First-principles data

We ran PET-OMat-S (machine-learned potential) on Al1 Bi2 Fe1 O6 (R3) (remark: not the ground state) and found that its shear modulus (Hill average) is 55.71 GPa, its Young's modulus (Hill average) is 144.0 GPa, its elastic constant C11 is 243.8 GPa, its elastic constant C12 is 115.6 GPa, its elastic constant C13 is 47.10 GPa and its elastic constant C33 is 172.4 GPa.
When Mo4 S1 Se4 Te3 (P3m1) is calculated with r²SCAN+rVV10, the shear modulus (Hill average) is 32.96 GPa, the Young's modulus (Hill average) is 79.89 GPa, the elastic constant C11 is 165.4 GPa, the elastic constant C12 is 38.53 GPa, the elastic constant C13 is 11.44 GPa and the elastic constant C33 is 46.70 GPa.
When Fe2 Mn1 Ni12 Pd1 (R-3m) is calculated with PET-OMat-S (machine-learned potential), the shear modulus (Hill average) is 88.21 GPa, the Young's modulus (Hill average) is 227.1 GPa, the elastic constant C11 is 323.2 GPa, the elastic constant C12 is 118.7 GPa, the elastic constant C13 is 94.72 GPa and the elastic constant C33 is 340.1 GPa.
We ran PET-OMAD-S (machine-learned potential) on TlAlSb2 (P-4m2) and found that its shear modulus (Hill average) is 19.38 GPa, its Young's modulus (Hill average) is 50.71 GPa, its elastic constant C11 is 76.84 GPa, its elastic constant C12 is 21.63 GPa, its elastic constant C13 is 35.28 GPa and its elastic constant C33 is 58.48 GPa.
We ran PET-OMat-S (machine-learned potential) on Bi1 Co1 Cu1 Sn1 (P3m1) and found that its shear modulus (Hill average) is 34.92 GPa, its Young's modulus (Hill average) is 91.62 GPa, its elastic constant C11 is 122.7 GPa, its elastic constant C12 is 69.86 GPa, its elastic constant C13 is 53.62 GPa and its elastic constant C33 is 130.8 GPa.
We ran SevenNet-l3i5 (machine-learned potential) on Ge3 Si11 (R3m) and found that its shear modulus (Hill average) is 43.58 GPa, its Young's modulus (Hill average) is 111.9 GPa, its elastic constant C11 is 150.6 GPa, its elastic constant C12 is 59.33 GPa, its elastic constant C13 is 51.55 GPa and its elastic constant C33 is 151.6 GPa.
We ran MACE-MPA-0 (machine-learned potential) on BaCaNb2O6 (P4/mmm) and found that its shear modulus (Hill average) is 63.40 GPa, its Young's modulus (Hill average) is 169.2 GPa, its elastic constant C11 is 321.1 GPa, its elastic constant C12 is 102.2 GPa, its elastic constant C13 is 90.33 GPa and its elastic constant C33 is 321.3 GPa.
We ran PET-OMAD-S (machine-learned potential) on Hg1 Mg3 (Pm-3m) and found that its shear modulus (Hill average) is 15.35 GPa, its Young's modulus (Hill average) is 41.95 GPa, its elastic constant C11 is 63.26 GPa, its elastic constant C12 is 46.78 GPa, its elastic constant C44 is 23.26 GPa and its Poisson's ratio (Hill average) is 0.366.
We ran DFT (PBE) on Cd2In2O5 (P63/mmc) and found that its shear modulus (Hill average) is 26.13 GPa, its Young's modulus (Hill average) is 72.95 GPa, its elastic constant C11 is 157.6 GPa, its elastic constant C12 is 117.3 GPa, its elastic constant C13 is 79.94 GPa and its elastic constant C33 is 179.4 GPa.
When Cd1 Hg1 Mg1 S3 (P3m1) is calculated with r²SCAN+rVV10, the shear modulus (Hill average) is 16.35 GPa, the Young's modulus (Hill average) is 45.06 GPa, the elastic constant C11 is 89.57 GPa, the elastic constant C12 is 50.95 GPa and the elastic constant C13 is 44.69 GPa.
We ran DFT (PBE) on GaAlN2 (Pmn21) and found that its shear modulus (Hill average) is 110.6 GPa, its Young's modulus (Hill average) is 276.1 GPa, its Poisson's ratio (Hill average) is 0.248, its Vickers hardness (empirical estimate) is 16.70 GPa and its longitudinal speed of sound in a polycrystal is 8.450 km/s.
When AgBiPCl (Pmn21) is calculated with PET-MAD-S 1.6 (machine-learned potential) (remark: doubtful: it relaxed to a cell whose proportions differ from the given one's by over 8%), the shear modulus (Hill average) is 10.72 GPa, the Young's modulus (Hill average) is 28.40 GPa, the Poisson's ratio (Hill average) is 0.324, the longitudinal speed of sound in a polycrystal is 2.534 km/s, the transverse speed of sound in a polycrystal is 1.293 km/s and the elastic Debye temperature is 147.9 K.